First-principles data

Task: estimate the PBEsol on HSE06 geometries result for the H-P pair (H_i–P_Si) in ZrSiO4 (I41/amd) (charge -1, spin 1/2, about C1 symmetry, nucleus: P with 1 H at 1.38 Å and 4 O at 1.58 to 1.71 Å, part of the defect, 3.83 Å from the atom with the most spin) (remark: this charge is never the stable one).
Answer: spin-up minus spin-down electron count in the atom's Voronoi cell 0.010 electrons

Task: estimate the ωB97M-V//r2SCAN+rVV10 result for the reaction NH2* → NH2(g) (desorption of a radical) at a surface Si atom on otherwise H-covered 2×1 surface of 3C-SiC(001) (a neighbouring Si bears H, 1.52 nm² cell) (remark: not checked against measurements).
Answer: E_des 4.50 eV